Simulation summary

Calculations on an ordered monolayer of the thiol C6HF5S (R-SH → RS* + ½ H2, R = pentafluorophenyl) on bare Al(111) (4.15 molecules per nm², 2 per cell) with rev-vdW-DF2 (remark: not checked against measurements; a thicker slab binds a little more weakly) yield a grafting energy per molecule from the vapour onto the ungrafted surface (favourable when negative) of -1.32 eV and a SAM formation energy per area vs the unfunctionalized surface and gas-phase precursor (favorable when negative) of -5.5 eV/nm².
Calculations on an ordered monolayer of the phosphonic acid C18H39O3P (R-PO(OH)2 → RPO3* + H2, R = octadecyl) on bare Ta(110) (4.35 molecules per nm², 1 per cell) with optB88-vdW on rev-vdW-DF2 geometries (remark: not checked against measurements) yield a grafting energy per molecule from the vapour onto the ungrafted surface (favourable when negative) of -6.00 eV.
Calculations on an ordered monolayer of the phosphonic acid C11H25O4P (R-PO(OH)2 → RPO3H* + ½ H2, R = 11-hydroxyundecyl) on clean Au(111) (3.92 × 10¹⁴ molecules/cm², 2 per cell) with optB88-vdW on rev-vdW-DF2 geometries (remark: not checked against measurements; without the herringbone reconstruction) yield a grafting energy per molecule from the vapour onto the ungrafted surface (favourable when negative) of -1.79 eV.
Calculations on an ordered monolayer of the phosphonic acid C10H6F17O3P (R-PO(OH)2 → RPO3H* + ½ H2, R = 1H,1H,2H,2H-perfluorodecyl) on bare θ-TaN(0001), ending in Ta (3.84 molecules per nm², 2 per cell) with rev-vdW-DF2 (remark: not checked against measurements; the uncoated surface has a lower, rebuilt form; a head's P has sunk onto the metal, so it's no plain phosphonate; a packing that reacted further is lower, so the layer may not last; a proton has passed between the heads, so the equation gives their average form) yield a grafting energy per molecule from the vapour onto the ungrafted surface (favourable when negative) of -4.03 eV and a SAM formation energy per area vs the unfunctionalized surface and gas-phase precursor (favorable when negative) of -15.5 eV/nm².
Calculations on an ordered monolayer of the carboxylic acid C7H5F9O2 (R-COOH → RCOO* + H*, R = 1H,1H,2H,2H-perfluorohexyl, H* on a surface anion) on uncoated wurtzite-phase ZnO (101̄0) (2.39 × 10¹⁴ molecules/cm², 2 per cell) with r²SCAN+rVV10 on rev-vdW-DF2 geometries (remark: not checked against measurements) yield a grafting energy per molecule from the vapour onto the ungrafted surface (favourable when negative) of -3.09 eV.
Calculations on an ordered monolayer of the amine C4H11N (R-NH2 → RNH2*, R = butyl) on uncoated AlN(101̄0) substrate (4.32 × 10¹⁴ molecules/cm², 2 per cell) with rev-vdW-DF2 (remark: not checked against measurements; protons moved, so the layer isn't quite the equation's product) yield a grafting energy per molecule from the vapour onto the ungrafted surface (favourable when negative) of -2.69 eV and a SAM formation energy per area vs the unfunctionalized surface and gas-phase precursor (favorable when negative) of -11.6 eV/nm².
Calculations on an ordered monolayer of the aminosilane C14H16F17NSi (O-H* + R-SiMe2(NMe2) → O-SiMe2R* + HNMe2, R = 1H,1H,2H,2H-perfluorodecyl) on hydroxyl-covered m-ZrO₂(1̄11) bearing 4.5 bridging OH/nm² (2.25 × 10¹⁴ molecules/cm², 1 per cell) with BEEF-vdW on rev-vdW-DF2 geometries (remark: not checked against measurements) yield a grafting energy per molecule from the vapour onto the ungrafted surface (favourable when negative) of -1.60 eV.
Calculations on an ordered monolayer of the carboxylic acid C12H22O2 (R-COOH → RCOO* + H*, R = undec-10-enyl, H* on a surface anion) on bare rutile TiO2(110) (5.23 molecules per nm², 2 per cell) with rev-vdW-DF2 (remark: not checked against measurements; sensitive to the slab's thickness; not every molecule is bonded to the surface; protons moved, so the layer isn't quite the equation's product) yield a grafting energy per molecule from the vapour onto the ungrafted surface (favourable when negative) of -2.12 eV and a SAM formation energy per area vs the unfunctionalized surface and gas-phase precursor (favorable when negative) of -11.1 eV/nm².
With rev-vdW-DF2, we obtain for an ordered monolayer of the alkyne C20H38 (C-H* + R-C≡CH → C-CH=CHR*, R = octadecyl) on diamond(111) with each outermost C atom bearing one H (5.21 × 10¹⁴ molecules/cm², 2 per cell) (remark: not checked against measurements) a grafting energy per molecule from the vapour onto the ungrafted surface (favourable when negative) of -2.71 eV and a SAM formation energy per area vs the unfunctionalized surface and gas-phase precursor (favorable when negative) of -14.1 eV/nm².
Calculations on an ordered monolayer of the carboxylic acid C12H24O2 (R-COOH → RCOO* + H*, R = undecyl, H* on a surface anion) on bare GaN(10-10) (4.06 molecules per nm², 2 per cell) with rev-vdW-DF2 (remark: not checked against measurements) yield a grafting energy per molecule from the vapour onto the ungrafted surface (favourable when negative) of -3.88 eV and a SAM formation energy per area vs the unfunctionalized surface and gas-phase precursor (favorable when negative) of -15.8 eV/nm².
With r²SCAN+rVV10 on rev-vdW-DF2 geometries, we obtain for an ordered monolayer of the thiol C8H18S (R-SH → RS* + ½ H2, R = octyl) on clean Ni(111) (3.85 × 10¹⁴ molecules/cm², 1 per cell) (remark: not checked against measurements) a grafting energy per molecule from the vapour onto the ungrafted surface (favourable when negative) of -2.44 eV and a substrate work function before coating of 5.03 eV.
Calculations on an ordered monolayer of the sulfonic acid C18H38O3S (R-SO3H → RSO3* + ½ H2, R = octadecyl) on clean W(110) (3.54 × 10¹⁴ molecules/cm², 1 per cell) with optB88-vdW on rev-vdW-DF2 geometries (remark: not checked against measurements) yield a grafting energy per molecule from the vapour onto the ungrafted surface (favourable when negative) of -4.52 eV.
With r²SCAN+rVV10 on rev-vdW-DF2 geometries, we obtain for an ordered monolayer of the thiol C10H5F17S (R-SH → RS* + ½ H2, R = 1H,1H,2H,2H-perfluorodecyl) on bare CoSi2(111), ending in a Si-Co-Si trilayer (2.34 × 10¹⁴ molecules/cm², 2 per cell) (remark: not checked against measurements) a grafting energy per molecule from the vapour onto the ungrafted surface (favourable when negative) of -2.37 eV and a substrate work function before coating of 5.34 eV.
Calculations on an ordered monolayer of the carboxylic acid C13H10O2 (R-COOH → RCOO* + ½ H2, R = biphenyl-4-yl) on bare Cu(100) (4.51 molecules per nm², 2 per cell) with optB88-vdW on rev-vdW-DF2 geometries (remark: not checked against measurements) yield a grafting energy per molecule from the vapour onto the ungrafted surface (favourable when negative) of -1.98 eV.
Calculations on an ordered monolayer of the sulfonic acid C12H26O3S (R-SO3H → RSO3* + ½ H2, R = dodecyl) on clean Ag(111) (3.97 × 10¹⁴ molecules/cm², 2 per cell) with BEEF-vdW on rev-vdW-DF2 geometries (remark: not checked against measurements) yield a grafting energy per molecule from the vapour onto the ungrafted surface (favourable when negative) of -1.35 eV and a substrate work function before coating of 4.67 eV.
Calculations on an ordered monolayer of the silanetriol C18H40O3Si (O-H* + R-Si(OH)3 → O-Si(OH)2R* + H2O, R = octadecyl) on hydroxylated monoclinic HfO2(-111), with 2.3 terminal OH and 2.3 bridging OH per nm² (4.58 molecules per nm², 2 per cell) with BEEF-vdW on rev-vdW-DF2 geometries (remark: not checked against measurements; the silanes aren't cross-linked) yield a grafting energy per molecule from the vapour onto the ungrafted surface (favourable when negative) of -1.30 eV.
Calculations on an ordered monolayer of the amine C10H6F17N (R-NH2 → RNH2*, R = 1H,1H,2H,2H-perfluorodecyl) on clean Ir(111) (2.24 × 10¹⁴ molecules/cm², 1 per cell) with r²SCAN+rVV10 on rev-vdW-DF2 geometries (remark: not checked against measurements; a thicker slab probably binds a little more strongly) yield a grafting energy per molecule from the vapour onto the ungrafted surface (favourable when negative) of -2.35 eV.
With optB88-vdW on rev-vdW-DF2 geometries, we obtain for an ordered monolayer of the phosphonic acid C11H26NO3P (R-PO(OH)2 → RPO3H* + ½ H2, R = 11-aminoundecyl) on bare NiAl(110) (3.46 molecules per nm², 2 per cell) (remark: not checked against measurements) a grafting energy per molecule from the vapour onto the ungrafted surface (favourable when negative) of -3.71 eV.
Calculations on an ordered monolayer of the alcohol C8H18O (R-OH → RO* + H*, R = octyl, H* on a surface anion) on bare tetragonal SrTiO3(001), SrO-ended (3.3 × 10¹⁴ molecules/cm², 1 per cell) with BEEF-vdW on rev-vdW-DF2 geometries (remark: not checked against measurements) yield a grafting energy per molecule from the vapour onto the ungrafted surface (favourable when negative) of -1.60 eV.
With rev-vdW-DF2, we obtain for an ordered monolayer of the sulfonic acid C12H26O3S (R-SO3H → RSO3* + H*, R = dodecyl, H* on a surface anion) on uncoated MgO(100) substrate (3.79 × 10¹⁴ molecules/cm², 1 per cell) (remark: not checked against measurements) a grafting energy per molecule from the vapour onto the ungrafted surface (favourable when negative) of -2.63 eV and a SAM formation energy per area vs the unfunctionalized surface and gas-phase precursor (favorable when negative) of -10.0 eV/nm².
Calculations on an ordered monolayer of the phosphonic acid C4H11O3P (R-PO(OH)2 → RPO3H* + ½ H2, R = butyl) on clean Rh(111) (4.6 × 10¹⁴ molecules/cm², 2 per cell) with r²SCAN+rVV10 on rev-vdW-DF2 geometries (remark: not checked against measurements) yield a grafting energy per molecule from the vapour onto the ungrafted surface (favourable when negative) of -2.00 eV and a substrate work function before coating of 5.25 eV.
Calculations on an ordered monolayer of the carboxylic acid C19H38O2 (R-COOH → RCOO* + ½ H2, R = octadecyl) on uncoated RuAl(110) substrate (3.19 × 10¹⁴ molecules/cm², 2 per cell) with r²SCAN+rVV10 on rev-vdW-DF2 geometries (remark: not checked against measurements; r2SCAN+rVV10's magnetism here may be an artefact) yield a grafting energy per molecule from the vapour onto the ungrafted surface (favourable when negative) of -2.81 eV and a substrate work function before coating of 4.81 eV.
Calculations on an ordered monolayer of the carboxylic acid C13H26O2 (R-COOH → RCOO* + H*, R = dodecyl, H* on a surface anion) on β-Ga₂O₃, clean (010) surface (4.37 × 10¹⁴ molecules/cm², 3 per cell) with rev-vdW-DF2 (remark: not checked against measurements; the uncoated surface has a lower, rebuilt form) yield a grafting energy per molecule from the vapour onto the ungrafted surface (favourable when negative) of -3.29 eV and a SAM formation energy per area vs the unfunctionalized surface and gas-phase precursor (favorable when negative) of -14.4 eV/nm².
With optB88-vdW on rev-vdW-DF2 geometries, we obtain for an ordered monolayer of the phosphonic acid C12H27O3P (R-PO(OH)2 → RPO3H* + H*, R = dodecyl, H* on a surface anion) on uncovered (110) surface of SnO₂ with the rutile structure (2.33 × 10¹⁴ molecules/cm², 1 per cell) (remark: not checked against measurements; sensitive to the slab's thickness; protons moved, so the layer isn't quite the equation's product) a grafting energy per molecule from the vapour onto the ungrafted surface (favourable when negative) of -5.05 eV.
Calculations on an ordered monolayer of the phosphonic acid C6H2F5O3P (R-PO(OH)2 → RPO3H* + ½ H2, R = pentafluorophenyl) on bare Ru(0001) (3.97 molecules per nm², 2 per cell) with rev-vdW-DF2 (remark: not checked against measurements) yield a grafting energy per molecule from the vapour onto the ungrafted surface (favourable when negative) of -2.56 eV, a SAM formation energy per area vs the unfunctionalized surface and gas-phase precursor (favorable when negative) of -10.2 eV/nm² and a substrate work function before coating of 5.34 eV.
With rev-vdW-DF2, we obtain for an ordered monolayer of the carboxylic acid C9H18O2 (R-COOH → RCOO* + H*, R = octyl, H* on a surface anion) on uncovered (110) surface of GeO₂ with the rutile structure (2.8 × 10¹⁴ molecules/cm², 1 per cell) (remark: not checked against measurements; sensitive to the slab's thickness) a grafting energy per molecule from the vapour onto the ungrafted surface (favourable when negative) of -2.52 eV and a SAM formation energy per area vs the unfunctionalized surface and gas-phase precursor (favorable when negative) of -7.1 eV/nm².
With rev-vdW-DF2, we obtain for an ordered monolayer of the aminosilane C10H17NSi (O-H* + R-SiMe2(NMe2) → O-SiMe2R* + HNMe2, R = phenyl) on Si(111), with one OH on each top Si atom (2.61 × 10¹⁴ molecules/cm², 2 per cell) (remark: not checked against measurements) a grafting energy per molecule from the vapour onto the ungrafted surface (favourable when negative) of -0.92 eV and a SAM formation energy per area vs the unfunctionalized surface and gas-phase precursor (favorable when negative) of -2.4 eV/nm².
With r²SCAN+rVV10 on rev-vdW-DF2 geometries, we obtain for an ordered monolayer of the phosphonic acid C4H11O3P (R-PO(OH)2 → RPO3H* + ½ H2, R = butyl) on bare ZrN(100) (3.18 molecules per nm², 1 per cell) (remark: not checked against measurements) a grafting energy per molecule from the vapour onto the ungrafted surface (favourable when negative) of -4.48 eV and a substrate work function before coating of 2.28 eV.
Calculations on an ordered monolayer of the amine C12H27N (R-NH2 → RNH2*, R = dodecyl) on clean Nb(110) (5.21 × 10¹⁴ molecules/cm², 2 per cell) with r²SCAN+rVV10 on rev-vdW-DF2 geometries (remark: not checked against measurements) yield a grafting energy per molecule from the vapour onto the ungrafted surface (favourable when negative) of -1.87 eV and a substrate work function before coating of 4.68 eV.
Calculations on an ordered monolayer of the carboxylic acid C9H18O2 (R-COOH → RCOO* + ½ H2, R = octyl) on bare Ti(0001) (4.49 molecules per nm², 1 per cell) with r²SCAN+rVV10 on rev-vdW-DF2 geometries (remark: not checked against measurements; r2SCAN+rVV10's magnetism here may be an artefact; a carboxylate has bent over, and binds through its carbon too; without spin, though the layer may be magnetic) yield a grafting energy per molecule from the vapour onto the ungrafted surface (favourable when negative) of -5.98 eV.
Calculations on an ordered monolayer of the alcohol C10H5F17O (R-OH → RO* + ½ H2, R = 1H,1H,2H,2H-perfluorodecyl) on bare Pt(111) (3.75 molecules per nm², 1 per cell) with r²SCAN+rVV10 on rev-vdW-DF2 geometries (remark: not checked against measurements) yield a grafting energy per molecule from the vapour onto the ungrafted surface (favourable when negative) of -0.50 eV and a substrate work function before coating of 5.84 eV.
With r²SCAN+rVV10 on rev-vdW-DF2 geometries, we obtain for an ordered monolayer of the phosphonic acid C6H2F5O3P (R-PO(OH)2 → RPO3H* + H*, R = pentafluorophenyl, H* on a surface anion) on clean monoclinic WO₃(001) (1.84 × 10¹⁴ molecules/cm², 1 per cell) (remark: not checked against measurements; protons moved, so the layer isn't quite the equation's product) a grafting energy per molecule from the vapour onto the ungrafted surface (favourable when negative) of -2.32 eV.